Computed values

When NiTiO3 (P1) is calculated with r2SCAN+U, the electron mass (along a) is 7.0 m_e and the electron mass (at 5° from the normal to the ac plane) is 38 m_e.
When Ba4TeS3 (Cmmm) is calculated with r2SCAN+rVV10, the electron mass (along c) is 0.42 m_e, the electron mass (along a) is 0.43 m_e and the electron mass (along b) is 0.49 m_e.
When TeSe (P1) is calculated with r2SCAN+rVV10, the electron mass (at 27° from the normal to the ab plane) is 0.10 m_e, the electron mass (at 35° from the normal to the ac plane) is 0.17 m_e and the electron mass (at 25° from a) is 0.20 m_e.
We ran r2SCAN+rVV10 on C4H5N3S (P21/c) and found that its electron mass (along b) is 6.6 m_e, its electron mass (at 2° from [10−1]) is 16 m_e and its electron mass (at 24° from the normal to the bc plane) is 21 m_e.
When ScPaS4 (C2/m) is calculated with r2SCAN+rVV10, the electron mass (along b) is 2.0 m_e and the electron mass (along c) is 3.8 m_e.
When YCrI6 (C2) is calculated with r2SCAN+U+rVV10, the electron mass (at 7° from [101]) is 1.1 m_e, the electron mass (along b) is 3.1 m_e and the electron mass (at 7° from [10−1]) is 11 m_e.
When CrZrTaO6 (P42nm) is calculated with r2SCAN+U, the electron mass (in the ab plane) is 2.0 m_e and the electron mass (along c) is 1.0 m_e.
We ran r2SCAN+rVV10 on C16H16N2 (P21/c) and found that its electron mass (at 4° from a) is 2.8 m_e, its electron mass (along b) is 6.1 m_e and its electron mass (at 4° from the normal to the ab plane) is 15 m_e.
We ran r2SCAN+rVV10 on PbBiBS4 (P21) and found that its electron mass (along b) is 0.37 m_e, its electron mass (at 2° from the normal to the ab plane) is 0.43 m_e and its electron mass (at 2° from a) is 0.99 m_e.
We ran r2SCAN+U on ZnMn2GaO6 (P1) and found that its electron mass (at 13° from [10−1]) is 0.75 m_e, its electron mass (at 11° from [1−11]) is 0.98 m_e and its electron mass (at 13° from the normal to the ac plane) is 6.8 m_e.
When β-Be3N2 is calculated with DFT (r2SCAN), the electron mass (in the ab plane) is 0.45 m_e and the electron mass (along c) is 0.25 m_e.
We ran r2SCAN+rVV10 on Cs5N2I4 (P2/m) and found that its electron mass (along b) is 1.6 m_e, its electron mass (at 6° from c) is 3.5 m_e and its electron mass (at 6° from the normal to the bc plane) is 30 m_e.
When SnW3(PO4)6 (P1) is calculated with r2SCAN+U, the electron mass (at 24° from b) is 9.1 m_e, the electron mass (at 11° from c) is 15 m_e and the electron mass (at 11° from the normal to the bc plane) is 19 m_e.
When beta-quartz-type AlPO4 is calculated with DFT (r2SCAN), the electron mass (in the ab plane) is 0.55 m_e and the electron mass (along c) is 0.54 m_e.
When Na2CdPuSe4 (P2/m) is calculated with r2SCAN+rVV10, the electron mass (at 10° from c) is 5.0 m_e, the electron mass (along b) is 8.3 m_e and the electron mass (at 10° from the normal to the bc plane) is 20 m_e.
We ran DFT (r2SCAN) on K3CeSc2S6 (C2/m) and found that its electron mass (along b) is 0.86 m_e, its electron mass (at 7° from the normal to the bc plane) is 0.91 m_e and its electron mass (at 7° from c) is 1.1 m_e.
When C9H12INO3 (P21) is calculated with r2SCAN+rVV10, the electron mass (along b) is 2.8 m_e and the electron mass (along a) is 12 m_e.
We ran r2SCAN+rVV10 on RbPu2Cl7 (Cmmm) and found that its electron mass (along b) is 3.2 m_e and its electron mass (along a) is 7.8 m_e.
We ran DFT (r2SCAN) on Na2CuPt2O6 (C2/m) and found that its electron mass (at 11° from [10−1]) is 10 m_e, its electron mass (at 8° from [101]) is 16 m_e and its electron mass (along b) is 25 m_e.
When MnSbSe2Br (Pnma) is calculated with r2SCAN+rVV10, the electron mass (along b) is 0.17 m_e, the electron mass (along a) is 0.92 m_e and the electron mass (along c) is 1.7 m_e.
When Ba3CaGe2O6 (P-3m1) is calculated with DFT (r2SCAN), the electron mass (in the ab plane) is 0.80 m_e and the electron mass (along c) is 3.0 m_e.
We ran DFT (r2SCAN) on Sr2GaRhO5 (Cmc21) and found that its electron mass (along b) is 0.45 m_e, its electron mass (along a) is 2.6 m_e and its electron mass (along c) is 3.7 m_e.
We ran r2SCAN+rVV10 on Ba2InTaS6 (P21/c) and found that its electron mass (along b) is 0.49 m_e, its electron mass (at 6° from the normal to the bc plane) is 0.51 m_e and its electron mass (at 6° from c) is 0.54 m_e.
When ZnCo2Cl6 (C2/c) is calculated with r2SCAN+U+rVV10, the electron mass (at 10° from a) is 20 m_e.